Computed values

* monoclinic indium orthovanadate (C2/m, monoclinic), indium-site copper (site 1 of 2), 1-in-4 replacement: r2SCAN+D3(BJ) energy of substitution 4.32 eV
* Pb5Se2Te3 (C2/m, monoclinic), lead-site indium (next to 6 Se), 1-in-15 replacement: LDA (remark: doubtful: it includes the strain energy of another functional's geometry) energy of substitution 0.53 eV
* RhSbZn (F-43m, cubic), antimony-site bismuth, 1-in-8 replacement: r²SCAN energy of substitution 0.70 eV
* Ga7AlN6P2 (P3m1), S substituting for P (next to 1 Al and 3 Ga), 1 in 8: HSE energy of substitution -0.37 eV
* Ba2O6SbSc (Fm-3m, cubic), oxygen-site sulfur, 1-in-24 replacement: r²SCAN energy of substitution 4.22 eV
* La2IrGe3 (P6/mmm), K substituting for La (next to 12 Ge), 1 in 8: r2SCAN+SOC energy of substitution 2.54 eV
* Al2Ca2Se5 (P-3m1, trigonal), aluminum-site germanium, 1-in-8 replacement: rev-vdW-DF2 energy of substitution 2.01 eV
* N3Sr2V (C2/c, monoclinic), vanadium-site tin, 1-in-4 replacement: r2SCAN+D3(BJ)-ATM (remark: doubtful: it includes the strain energy of another functional's geometry) energy of substitution 5.99 eV